First-principles data

crystal & space group & method & volume [A^3/atom] \\
\hline
Ca2LaPd4Ga2 & C2/m & DFT (r2SCAN) & 21.2 \\